crystal, space group, system, lab value, theory, remark, result
IrSnTe, P21/c, -4.5% biaxial strain in the (001) plane, -, GGA-PBEsol, -, mean in-plane normal stress in the tension-positive convention -13.36 GPa
hexagonal molybdenum phosphide, -, -, -, rSCAN, -, "near-Fermi-level density of states (DOS, window half-width ≈ 0.2 eV) 0.383 states/eV per atom; mean Fermi speed 6.315 10⁵ m/s"
BeZn3S4 (beryllium zinc sulfide), P-43m, -, -, MACE-MPA-0+D3(BJ) (machine-learned potential), -, atomic volume 18 Å^3/atom
intermetallic Ti2TaAl3, P2/m, -, -, r²SCAN, -, calculated E_gap 0.0 eV
Zr3TiO8 (zirconium titanium oxide), P-43m, +1.6% biaxial strain in the (001) plane, -, r2SCAN+D3(BJ)-ATM, -, static relative permittivity 30
LaInSi2 (lanthanum indium silicide), P-3m1, -, -, PET-MAD-S 1.6 (machine-learned potential), without LO-TO splitting, top zone-centre optical mode 299 cm^-1
ScMoN3 (scandium molybdenum nitride), Ama2, -, -, rev-vdW-DF2, doubtful: it includes the strain energy of another functional's geometry, enthalpy of formation -1.0 eV atom⁻¹
cubic perovskite barium metasilicate, Pm-3m, -, -, optPBE-vdW, -, calculated E_gap 1.2 eV
Ti3TaSb2P2, P3m1, -, -, r2SCAN+SOC, -, enthalpy of formation -0.9 eV atom⁻¹
V2Zn5Pt, C222, -, -, GGA-PBEsol, -, longitudinal wave speed cL in a polycrystal 4.257 km/s; shear sound speed (polycrystalline) 1.829 km/s; θD from the mean sound velocity 256.9 K
LaSrMg4, F-43m, -, -, GGA-PBEsol, -, min. optical phonon freq. at Γ (imag. as negative) 91.08 cm^-1; electron-phonon coupling parameter 0.316; mean free path of electrons at 300 K 5.920 nm
YTaN2 (yttrium tantalum nitride), R-3m, -, -, PET-OMAD-S (machine-learned potential), -, compression modulus 240 GPa
zinc-blende ZnS, F-43m, -, "band gap = 3.66 eV (zincblende, 300 K, direct)", r2SCAN+D3(BJ)-ATM, -, calculated minimum direct band gap 2.754 eV
InAl3As4 (indium aluminum arsenide), P-43m, -, -, HSE, -, calculated minimum direct band gap 2.215 eV
Y3AgZn2, P4/mmm, -, -, AM05, -, "near-Fermi-level density of states (DOS, window half-width ≈ 0.2 eV) 0.961 states/eV per atom"
SrVNiAs2 (strontium vanadium nickel arsenide), I-4m2, -, -, r²SCAN, -, shear sound speed (polycrystalline) 2.342 km/s; θD from the mean sound velocity 288.1 K